Task: estimate the PBE result for substitutional S on the Br site in hexagonal RbSn₂AsBr₂ (P-6m2, hexagonal) (1 in 8) (remark: doubtful).
Answer: net magnetic moment of the simulation cell (spin only) 0.000 μB and maximum atom-resolved spin moment 0.000 μB